Simulation summary

compound	case	functional	remark	result
OH-terminated α-cristobalite SiO2(101) with 4.9 single Si-OH groups per nm²	band of the O-H stretch of OH bonded to Hf and Si (one mode per cell) at the reacting site before the step Hf-O-H* + TiCl4 → Hf-O-TiCl3* + HCl (earlier: HfCl4 binds at O-H and loses Cl as HCl, then H2O replaces the grafted group's Cl with OH, releasing HCl (three times)), 1.6 nm² cell	rev-vdW-DF2	such values missed their lab check in r2SCAN+rVV10	harmonic wavenumber 3574 cm-1
(110) face of bare niobium	ordered monolayer of the thiol C18H38S (R-SH → RS* + ½ H2, R = octadecyl), 3.72 molecules per nm², 2 per cell	BEEF-vdW on rev-vdW-DF2 geometries	not checked against measurements	reaction energy per molecule (from the uncoated surface and the gas, negative if favourable) -3.70 eV; work function of the uncoated surface 4.68 eV